According to DFT (r2SCAN), Ta3AgSi (P4/mbm, tetragonal) has a formation energy per atom of -0.02 eV per atom.
According to r2SCAN+rVV10, CdGaAsO (P63mc, hexagonal) has a V/N of 17.7 A^3/atom.
At the DFT (r2SCAN) level, Co2CuGe3 (P21/c) shows a V/N of 13.8 A^3/atom.
At the hybrid DFT (HSE06) level, ThTe2 (P4/n, tetragonal) shows a calculated Eg (direct) of 1.23 eV.